Computed values

HSE06 gives a neutral O interstitial (O_i) in CoRbO6I [P312] (27-atom cell) a net spin moment of the cell of 3 μB and a largest spin moment on one atom of 0.923 μB.

r²SCAN gives CdMg3Te4 [Pm-3m] a volume of 26.8 Å³ per atom.

PBEsol predicts that a Pt dopant on an Ag site (Pt_Ag) (13-fold site) in Cu2Ag [C2/m] (1 in 12) has a lattice constant a of 3.925 Å, a lattice constant b of 3.909 Å, a lattice constant c of 15.46 Å, a mean distance from the doped site to its 13 nearest neighbours of 2.798 Å and a change in volume per atom of -0.418 %.

HISS+SOC predicts that the (100) surface of Na2TlPS4 [I-42m] (3.5 Å film) has an electron affinity of 3.61 eV.

HSE06 predicts that the (010) Bi5Y6Te surface [C2/m] (13.2 Å film) has a work function of 3.65 eV.

HSE06 predicts that a neutral Nb-on-Pd antisite in Ta2Nb5Pd [I4/mmm] (32-atom cell) has a density of states within about 0.4 eV of the Fermi level of 0.875 states/eV per atom.

r²SCAN predicts that Ga3ZnAg4Ca2 [P-4m2] has a lattice constant a of 4.298 Å and a lattice constant c of 11.07 Å.

PBEsol gives the (010) In3BAs2Sb2 surface [Cm] (10.5 Å film) an ionization energy of 4.73 eV.

HSE06 gives CsClF2 [Pnnm] a formation energy of -1.71 eV per atom.

r²SCAN+D3(BJ) gives a Ga dopant on a Pt site (Ga_Pt) in PtTe2 [C2/m] (1 in 12) a density of states within about 0.4 eV of the Fermi level of 0.238 states/eV per atom.

r²SCAN+rVV10 predicts that the (010) Cd4MgSe2Te3 surface [Cm] (4.5 Å film) has a calculated smallest direct gap of 2.511 eV.

GAM predicts that the (100) surface of Hg3ZnSe4 [I-42m] (15.0 Å film) has an ionization energy of 5.80 eV.

optB88-vdW gives a neutral vacancy on the Pb sublattice (V_Pb) (site 6 of 6) in Pb6S2Se3Te [P3m1] (36-atom cell, from the pure elements) (remark: doubtful: it includes the strain energy of another functional's geometry) a formation energy of 2.39 eV.

PBEsol gives a vanadium dopant on a Ga site in D019 GaMn3 [P63/mmc] (1 in 6) (remark: not the ground state; doubtful) a substitution energy of -0.05 eV.

r²SCAN gives a neutral vacancy on the Ni sublattice (V_Ni) in InNiRh2C [P4/mmm] (30-atom cell, from the pure elements) a formation energy of 0.42 eV.

PBEsol predicts that Au2NiSc3 [P-3m1] has a lowest optical phonon at the zone centre (negative if imaginary) of 20.86 cm⁻¹.